DFT results

Task: estimate the MACE-MPA-0 (machine-learned potential) result for ordered Mg0.8Zn0.2O (C2/m) (remark: without LO-TO splitting).
Answer: highest Γ-point phonon frequency 546 1/cm

Task: estimate the PBEsol result for manganous sulfide (MnS) (R-3m).
Answer: maximum atom-resolved spin moment 4.039 μ_B
When MnS (α, Fm-3m) is measured, the ordered moment is 5 μB (for Mn, 4.2 K).

Q: What does SevenNet-0 (machine-learned potential) give for neutral aluminum on the copper site in CoCuAl2 (P4/mmm) (32-atom supercell, elemental reference states)?
A: The formation energy is 0.51 eV.

Q: What does PBE give for Pb2Si3Ge (P-6m2)?
A: The volumetric mass density is 5.721 g/cc, the nearest-neighbor distance averaged over all atoms is 2.519 angstrom, the cell parameter a is 4.249 angstrom, the c-axis lattice parameter is 21.21 angstrom, the average distance from Ge to its 4 nearest neighbors is 2.529 angstrom and the average distance from Si to its 4 nearest neighbors is 2.594 angstrom.

Task: estimate the r2SCAN result for Ga2AlN2P (Cm) (remark: doubtful: it includes the strain energy of another functional's geometry).
Answer: E_form -0.56 eV atom⁻¹

Task: estimate the PET-OMat-S (machine-learned potential) result for Mn2FeCo5 (C2/m).
Answer: E_form 0.05 eV atom⁻¹

Q: What does MACE-MPA-0 (machine-learned potential) give for ScCu2InO4 (P-3m1)?
A: The E_form is -1.89 eV atom⁻¹.

Q: What does PBEsol give for a chalcopyrite silver indium disulfide(110) slab (film thickness 6.2 Å)?
A: The ionization potential (IP) is 5.84 eV.